Simulation summary

Crystal; Case; Theory; Remark; Vertical luminescence energy for conduction-band electron capture, initial defect charge 0 [eV]; E_opt (vertical), electron photoionization to the conduction band from charge -1 [eV]; Vertical optical emission energy, defect to valence band, charge -1 before capture [eV]; Vertical photoionization energy for hole emission from charge state 0 [eV]
diamond cubic Si; Na(i)–Zn(Si) center, net spin 1 μB at charge 0 and 0 μB at charge -1; DFT (r2SCAN); "less sure for a partly filled level; depends on the cell's size; such energies were too low in their lab check"; 0.59; 0.65; 0.12; 0.19